Computed values

crystal & space group & system & theory & remark & result \\
\hline
Pb3In2O5F2 & I4/mmm & - & HSE03 & - & theoretical minimum direct band gap 2.991 eV \\
scandium tantalate & P-4m2, #115 & - & HSE & - & theoretical bandgap energy 4.12 eV \\
CsRb3Cl2Br2 & I4/mmm, #139 & - & GGA-PBE & - & cell parameter a 6.959 Å; cell length c 14.00 Å; volumetric mass density 3.038 g/cm³; mean nearest-neighbour (NN) spacing 3.450 Å \\
cubic perovskite potassium manganese fluoride & Pm-3m, #221 & ferromagnetically ordered & r²SCAN & - & magnetization M 1.00 μ_B/atom \\
CsBC7 & Amm2, #38 & - & GGA-PBE & - & theoretical minimum direct band gap 0.470 eV \\
MoTiSe2Te2 & P3m1, #156 & - & PET-OMat-S (machine-learned potential) & doubtful: it includes the strain energy of another functional's geometry & formation energy from the elements -0.62 eV/atom \\
Hf2ZrSnO8 & Pmm2, #25 & - & r²SCAN & - & theoretical minimum direct band gap 3.228 eV \\
TiSn3S4Se4 & P3m1 & +2% uniaxial strain along [0001] & PBE+D3(BJ) & - & V/N 23.5 Å^3/atom \\
SnPbSi2Ge4 & I-4 & -1% biaxial strain in the (001) plane & GFN1-xTB (tight binding) & - & total energy per atom referenced to zero strain 1.523 meV atom⁻¹; mean biaxial stress (tension positive) -0.950 GPa \\
PbTa2O6 & R3 & - & MACE-MPA-0 (machine-learned potential) & - & min. optical phonon freq. at Γ (imag. as negative) -32.70 1/cm \\
In3GaSe3S & P3m1, #156 & under biaxial strain of +1% in the (0001) plane & PBE+D3(BJ) & doubtful: the gap is so narrow that the bands may be inverted & hole effective mass mh* harmonically averaged over directions 0.105 m_e \\
Pt3S2Se4 & Cm, #8 & -1% axial strain in the [001] direction & GFN1-xTB (tight binding) & doubtful: it relaxed to a cell whose proportions differ from the given one's by over 8% & V/N 18.9 Å^3/atom \\